[r2SCAN on HSE06 geometries] MgO (space group Fm-3m), Li on Mg's site, charge +1, spin 1, about Cs symmetry, nucleus: Li with 6 O at 1.96 to 2.31 Å, part of the defect, 2.31 Å from the atom with the most spin (remark: HSE06, which gave the structure, may spread the hole too far): ⁷Li isotropic hyperfine coupling constant = -3.02 MHz, anisotropic ⁷Li hyperfine constant b (A∥ = a + 2b) = 0.38 MHz, e²qQ/h for ⁷Li = -0.07 MHz, spin density integrated over the atom's Voronoi cell = -0.003 electrons
[HSE] 2H-aluminium nitride, (Li_Al–Mg_Al) defect complex, charge 0, spin 3/2, about Cs symmetry, nucleus: Li with 4 N at 1.97 to 2.12 Å, part of the defect, 1.97 Å from the atom with the most spin: ⁷Li isotropic hyperfine coupling constant = 1.21 MHz, anisotropic ⁷Li hyperfine constant b (A∥ = a + 2b) = -1.51 MHz, e²qQ/h for ⁷Li = 0.17 MHz, spin density integrated over the atom's Voronoi cell = 0.113 electrons, spin-up minus spin-down p occupation in the atom's PAW sphere = 0.016 electrons
[r2SCAN on HSE06 geometries] monoclinic HfO2 (space group P21/c), Sc on Hf's site next to interstitial Li, charge +1, spin 1/2, about C1 symmetry, nucleus: Li with 5 O at 1.83 to 2.14 Å, 1 Sc at 2.43 Å and 2 Hf at 2.66 to 2.81 Å, part of the defect, 2.14 Å from the atom with the most spin: ⁷Li isotropic hyperfine coupling constant = -3.19 MHz, anisotropic ⁷Li hyperfine constant b (A∥ = a + 2b) = 1.69 MHz, e²qQ/h for ⁷Li = 0.20 MHz, spin density integrated over the atom's Voronoi cell = -0.004 electrons